{"formula": "InGaZnO4", "sg": "P2/m", "case": "Al on Ga's site next to Hf on In's site, Ga and Zn ordered in rows, charge +1, on the In site with 6 O at 2.17 to 2.23 Å, atom: O with 1 Al at 1.81 Å, 2 Zn at 2.01 to 2.02 Å and 1 Hf at 2.34 Å, 1.8 Å from the defect", "xc": "r²SCAN ΔSCF", "remark": "such values missed their lab check", "O 1s XPS chemical shift vs. the equivalent site in the defect-free crystal [eV]": 0.37, "O 1s core-level binding energy shift relative to the average over O sites in the perfect crystal [eV]": 0.45, "O 1s BE shift due to initial-state effects, relative to the same lattice site in the pristine bulk [eV]": 0.20, "core-hole screening component of the oxygen 1s XPS chemical shift vs. the same crystallographic site in the defect-free crystal [eV]": 0.17}